Simulation summary

Task: estimate the HSE06-D3(BJ) on r2SCAN+rVV10 geometries result for a lone NH3 molecule on free-standing monolayer 1H-MoS2 with a hole of one ring made by removing three Mo and three S columns (remark: r2SCAN+rVV10 missed its lab check on the few such cases measured; the empty sheet may be in a higher spin state; one such state, which may not be the lowest).
Answer: E(chemisorbed) − E(free gas) -2.36 eV